Computed values

Formula & Space group & Case & Theory & Remark & Result \\
\hline
Nb8CN4 & P4/mmm & - & r2SCAN & - & lattice parameter a 4.360 angstrom; c-axis lattice parameter 8.791 angstrom \\
V2MoMn & Fm-3m & (110) surface, 10.4 Å film & PBEsol & - & work function φ 4.7 eV \\
ordered Mg0.25Cd0.25Hg0.5S & I-42m & Zn(Cd), 1 in 8 & HISS & - & calculated largest energy gap near the Fermi level 2.151 eV; calculated gap between the highest occupied and lowest unoccupied levels 2.151 eV \\
yttrium iridium oxide YIrO5 & C2/c & S(O) (site 1 of 3), 1 in 20 & MS-B86bl & - & electronic density of states near the Fermi level (within about 0.4 eV) 0.595 states/eV per atom \\
La-Ga-Al compound LaGaAl3 & I4mm & (100) face, 6.4 Å film & HSE06 & - & electronic density of states near the Fermi level (within about 0.2 eV) 0.216 states/eV per atom \\
InSb2Se & P-1 & (100) face, 8.0 Å film & HSE06 & - & calculated Eg 0.8 eV \\
Sc4IrCoNi2 & R-3m & - & HISS & - & electronic density of states near the Fermi level (within about 0.4 eV) 0.454 states/eV per atom \\
HgCuAgGeTe4 & I-4 & neutral Te(Ge), 32-atom cell & HSE06 & - & calculated gap between the highest occupied and lowest unoccupied levels 0.187 eV \\
Al2Ga3N2As3 & R3m & (11-20) face, 7.3 Å film & LDA & - & electron affinity 4.1 eV \\
ordered ZrCuGe0.5Si0.5P & P-4m2 & neutral P(Ge), 32-atom cell, from the pure elements & PBEsol & doubtful & defect formation energy -0.4 eV \\
VRuCoGa & P4mm & neutral V-on-Ru antisite, 32-atom cell & r2SCAN & doubtful: the result may have an error that comes from the set-up or the analysis & mean outward displacement of first-shell atoms from the defect site -0.005 angstrom \\
Sc4Sb2PS & P2/m & neutral V(Sc) (next to 2 P, 1 S and 3 Sb), 32-atom cell, from the pure elements & PBEsol & - & defect formation energy 3.4 eV \\
RbBS2 & - & film, in (11-20) orientation,, about 8 Å thick, with Na for the outermost Rb & HSE06 & - & electron affinity 1.8 eV \\
Ti3Ni & P63/mmc & - & MACE-MPA-0 (machine-learned potential) & - & atomic volume 15 Å³ per atom \\
vanadium rhodium silicide V5RhSi2 & P-4m2 & neutral v(Si), 32-atom cell & PBEsol & - & electronic density of states near the Fermi level (within about 0.4 eV) 0.750 states/eV per atom \\
scandium manganese ruthenium silicide ScMnRuSi2 & I-4m2 & neutral Mn(Sc), 25-atom cell & HSE06 & - & electronic density of states near the Fermi level (within about 0.4 eV) 0.309 states/eV per atom; electron spin polarization in an energy window around EF 4.25 %; net spin magnetization integrated over the cell 19.01 μ_B; highest spin magnetic moment among all atomic sites 4.456 μ_B \\
β-Pt3Nb & - & Ag(Nb) (site 2 of 2), 1 in 8 & r2SCAN & - & lattice parameter a 4.898 angstrom; unit-cell parameter b 5.586 angstrom; c-axis lattice parameter 9.322 angstrom; mean distance between the dopant and its 12 nearest neighbours 2.852 angstrom; change in average atomic volume 0.117 % \\
Np-Pd-In compound Np2Pd2In & P4/mbm & Ga(In), 1 in 6 & PBEsol & not the ground state & ΔE_sub -0.1 eV \\
HfS2Br2 & C2/m & 2D form, 1 layer & LDA & - & ionisation energy 6.3 eV \\
Ru-Sn-Pb compound RuSn5Pb3 & P-62m & - & MACE-MPA-0 (machine-learned potential) & - & compression modulus 55 GPa \\
magnesium copper phosphide MgCu4P2 & P42/mnm & (001) face, 3.7 Å film & r2SCAN & - & work function φ 4.2 eV \\
SiN2 & Pa-3 & Zn(Si), 1 in 16 & r2SCAN+rVV10 & - & net spin magnetization integrated over the cell 1.999 μ_B; highest spin magnetic moment among all atomic sites 0.215 μ_B \\
MgZnMo2O8 & P2 & Ta substituting for Mo (site 1 of 2), 1 in 4 & HSE03 & - & calculated largest energy gap near the Fermi level 3.239 eV; calculated gap between the highest occupied and lowest unoccupied levels 0.000 eV; net spin magnetization integrated over the cell 1 μ_B; highest spin magnetic moment among all atomic sites 0.211 μ_B \\
ordered Sc0.125In0.125Al0.75N & P3m1 & neutral V(Al) (site 3 of 6), 48-atom cell & HSE06 & - & calculated largest energy gap near the Fermi level 0.774 eV; calculated gap between the highest occupied and lowest unoccupied levels 0.416 eV; net spin magnetization integrated over the cell 3 μ_B; highest spin magnetic moment among all atomic sites 0.513 μ_B \\
Mn-Fe-Pt-Ni compound MnFePtNi3 & P4mm & (110) face, 3.7 Å film & HSEsol & - & work function φ 4.5 eV \\
CrSbSe & P213 & (001) face, 12.6 Å film & r2SCAN & - & highest spin magnetic moment among all atomic sites 3.306 μ_B \\
Ru-Ir-Ga compound RuIr6Ga & P4/mmm & neutral V(Ru), 32-atom cell & rev-vdW-DF2 & - & electronic density of states near the Fermi level (within about 0.4 eV) 0.850 states/eV per atom \\
Sn3GeS4Se4 & Pm & - & rVV10 & - & atomic volume 25 Å³ per atom \\
Nb-V compound Nb5V & C2/m & Mo(Nb) (site 3 of 3), 1 in 20 & HSE06 & - & ΔE_sub -0.3 eV \\
AlB2-type ZrB2 & - & Al(B), 1 in 16 & PET-OMAD-S (machine-learned potential) & - & ΔE_sub 3.2 eV \\
Al3NiPtCoZr3 & P3 & neutral V(Zr), 27-atom cell, from the pure elements & PBEsol & - & defect formation energy 3.7 eV \\
Mg-Ga-Sn compound Mg4GaSn & P4/mmm & (101) face, 7.6 Å film & HISS & - & work function φ 3.9 eV \\